Calculated properties

DFT (PBEsol) predicts that Cs2LiYCl6 (P4/mmm, no. 123) (P4/mmm-ordered, unlike-pair fraction 33%) has an energy per atom referenced to the Fm-3m atomic arrangement of 71.49 meV per atom.
DFT (PBEsol) predicts that CoNiAl2 (P2/m, no. 10) (+1.5% biaxial strain parallel to (010)) has a magnetic moment per atom of 0.20 μ_B/atom.
r2SCAN meta-GGA gives Hg2ZnTe3 (Imm2, no. 44) (uniaxial strain ε = -2.25% along [100]) (remark: doubtful: so small a gap may close between the k-points) a calculated Eg of 0.05 eV.
PET-OMat-S+D3(BJ) (machine-learned potential) gives MgZnSe2 (R3m, no. 160) (uniaxial strain ε = +1% along [11-20]) a volume of 24.3 Å^3/atom.